Simulation summary

With DFT-PBEsol, we obtain for Cu4ICl3 [P-43m] a harmonic average of the effective mass of holes over crystal directions of 0.572 mₑ, a G_Hill of 12.44 GPa, a modulus of elasticity (Hill average) of 34.86 GPa, a highest Γ-point phonon frequency of the simulation cell of 236.4 cm^-1, a CuI–CuCl mixing energy (F4̄3m endmembers as reference) of 17.28 meV per atom and a Poisson's ratio (Voigt–Reuss–Hill average) of 0.401.
With DFT-PBEsol, we obtain for a (001)-oriented surface of ordered Ga₀.₂Al₀.₈N [Immm] (21.7-Å-thick slab) a calculated lowest direct bandgap of 1.173 eV.
Calculations on Al substituting for Ga (site 5 of 8) in Ga8P2As5Sb [Pm] (1 in 16) with DFT (LDA) (remark: doubtful: it includes the strain energy of another functional's geometry) yield a substitution energy E_sub of -0.33 eV.
With DFT-r2SCAN, we obtain for Zn substituting for Co in ZrTaCoSi2 [I-4m2] (1 in 5) an electronic DOS in a window of about ±0.4 eV centered on the Fermi energy of 0.563 states/eV per atom, an electron spin polarization in an energy window around EF of -0.14 %, a net spin magnetic moment per cell of 8.718 μB and a maximum spin magnetic moment on a single atom of 1.606 μB.
With HSEsol, we obtain for a slab model of the (001) surface of Co₂Ni (roughly 10 Å in thickness, a {100} face of the cubic parent, outermost cobalt substituted with rhodium) an E_vac − EF of 4.85 eV.
Calculations on InLiO₇P₂ [P2₁] with CAM-B3LYP yield a calculated largest energy gap near the Fermi level of 9.505 eV and a calculated HOMO-LUMO energy gap ΔEHL of 9.505 eV.
With DFT-HSE06, we obtain for a neutral H interstitial in Mg3Zn8Sn [P3m1] (36-atom cell, from the pure elements) (remark: doubtful: it includes the strain energy of another functional's geometry) an energy of formation of 0.85 eV.
With DFT (LDA), we obtain for a 2D sheet of S₄ScTa [P2/m] (2-layer-thick film) an electron affinity χ of 6.16 eV.
Calculations on ordered Cd₀.₂₅Hg₀.₂₅Zn₀.₅S [I4̄] with DFT-r2SCAN yield a cell volume per atom of 22.3 Å3/atom.
Calculations on a (010)-oriented surface of As₄Fe [C2/m] (11.2-Å-thick slab) with DFT-PBEsol yield a specific surface energy of 1.20 J m-2.
Calculations on N_O (site 2 of 4) in O₄Sc₂Zn [R3m] (site fraction 1/16) with r²SCAN+rVV10 yield a calculated largest energy gap near the Fermi level of 3.421 eV and a calculated HOMO-LUMO energy gap ΔEHL of 0.000 eV.
With DFT-HSE06, we obtain for a (112̄0)-oriented surface of Li₂Se₂Sr [P3̄m1] (12.9-Å-thick slab) an electron affinity χ of 1.74 eV.
With rev-vdW-DF2, we obtain for a slab model of the (101̄0) surface of AsHfRh (slab thickness of about 11 Å, surface indexed in the ordered cell) a calculated E_gap of 0.00 eV.
Calculations on the (100) surface of AgSbS [Pnma] (6.2 Å film) with mBEEF yield an electron affinity χ of 4.38 eV.
Calculations on Mg_Ge (site 1 of 2) in GeS₂ [Fdd2] (site fraction 1/12) with DFT-HSE06 yield a calculated largest energy gap near the Fermi level of 1.985 eV, a calculated HOMO-LUMO energy gap ΔEHL of 1.385 eV, a net spin magnetic moment per cell of 2 μB and a maximum spin magnetic moment on a single atom of 0.321 μB. In experiments on undoped GeS2 (amorphous), the optical gap is 3.15 eV.
Calculations on In3Ga3P2Sb4 [Cm] with HSE12 yield an electronic DOS in a window of about ±0.4 eV centered on the Fermi energy of 0.033 states/eV per atom.
Calculations on Al_Ga (site 3 of 8) in ordered GaAs₀.₇₅Sb₀.₂₅ [Cm] (site fraction 1/24) with DFT-r2SCAN yield a calculated HOMO-LUMO energy gap ΔEHL of 0.000 eV.
Calculations on a slab model of the (112̄0) surface of C₂PSnTa₄ (slab thickness of about 8 Å, surface indexed in the ordered cell) with HSE03 yield an E_vac − EF of 4.19 eV.
With DFT-PBEsol, we obtain for BaSr3Au4Sn4 [C2/m] a D_calc of 8.407 g/cm3, a mean nearest-neighbor separation of 2.943 Å, a lattice parameter a of 18.54 Å, a length of lattice vector b of 4.780 Å, a c-axis length of 8.255 Å and a β angle of the conventional unit cell of 116.1 °.
Calculations on a neutral S vacancy (site 1 of 7) in CdZn7S7Se [Pm] (32-atom cell) with DFT-HSE06 yield an average outward relaxation of the first-neighbor shell around the defect of -0.162 Å and a largest atomic shift in the host crystal of 0.623 Å.
Calculations on a slab model of the (110) surface of GeSi₅W₃ (thickness ≈ 9 Å, Sn substituted for the outermost Ge) with DFT-HSE06 yield a calculated E_gap of 0.00 eV.
With DFT-HSE06, we obtain for Ba3CaRu2O8Cl [Cm] (middle pair) an electronic DOS in a window of about ±0.4 eV centered on the Fermi energy of 0.288 states/eV per atom.
Calculations on a 2D sheet of ordered In₀.₈₇₅Ga₀.₁₂₅Se₀.₆₂₅S₀.₃₇₅ [Pm] (layer count 1) with rVV10 yield a heat of formation of -0.47 eV/atom.
Calculations on Sc₇Y₃ [C2/m] with DFT (LDA) yield an electronic DOS in a window of about ±0.2 eV centered on the Fermi energy of 1.884 states/eV per atom.